Co2Al5 (space group P6_3/mmc), nickel replacing cobalt (NiCo) (6-fold site), 1 in 8; OFR2; D(E) averaged from about 0.4 eV below to about 0.4 eV above EF 0.275 states/eV per atom
BaVRuO6(11-20) slab (space group P312), 7.7 Å film; HSE12 (remark: not the ground state); E_vac − E_VBM 6.7 eV
W3VS5Se3 (space group P3m1), neutral tungsten vacancy (Vac_W) (site 2 of 3), 36-atom cell; PBEsol+DMFT; largest persistent d-electron local moment in the paramagnet 0.515 μ_B; max. instantaneous d moment 1.838 μ_B
YHg3 (space group P6_3/mmc); r²SCAN+SOC; D(E) averaged from about 0.4 eV below to about 0.4 eV above EF 0.491 states/eV per atom
CdHg4As2I4 (space group P21), neutral Hg vacancy (site 4 of 4), 44-atom cell, from the pure elements; DFT (PBEsol); formation energy E_f 2.3 eV
ordered Mg0.5Hg0.5GeAs2 (space group C2); r²SCAN0; calculated band gap 1.5 eV
AuCu6Sn5 (space group Pm), germanium replacing tin (GeSn) (site 4 of 5), 1 in 10; DFT (PBEsol); D(E) averaged from about 0.4 eV below to about 0.4 eV above EF 0.326 states/eV per atom
MgLaRu (space group P31m), gold replacing ruthenium (AuRu) (next to 3 La and 6 Mg), 1 in 9; r²SCAN+rVV10; substitution energy E_sub -2.3 eV
ordered In0.6Ga0.4As0.6Sb0.4(100) slab (space group Imm2), 8.6 Å film; HSE06 hybrid DFT; electron affinity (EA) 3.7 eV
AuSn (space group Pnma), (110) surface, 9.9 Å film; r2SCAN meta-GGA; surface energy γ 0.5 J m-2
YCuHf2N4 (space group Cmcm); DFT (PBEsol); atomic volume 12 Å³/atom
ordered Cd0.8Hg0.2Se0.2Te0.8 (space group I-4); SevenNet-l3i5 (machine-learned potential); E_f -0.4 eV per atom